{"compound": "Al(CH3)3(ads) on (Al,Co)-terminated CoAl(110) with Cl preadsorbed at 6.6 nm⁻²", "system": "lateral cell area: 0.91 nm²", "method": "optB88-vdW//rev-vdW-DF2", "remark": "the same calculation in rev-vdW-DF2 missed its lab check on clean surfaces; an adsorbed state may be short-lived; it may split as it lands; it binds differently on the clean surface", "coverage-induced change in adsorption energy from the clean surface (positive if weaker) [eV]": 0.59}
{"compound": "As substituting for the C atom at a dangling-bond site (three Si back bonds) near the interface between SiO2 and the polar faces of 4H-SiC", "system": "interface 2 (SiO2 on the carbon face, (000-1), of 4H-SiC), 0.9 Å into the 4H-SiC", "method": "HISS", "remark": "one site in one model; the same calculation in HSE06 missed its lab check", "defect level (+1/0) above EV of 4H-SiC [eV]": 0.11}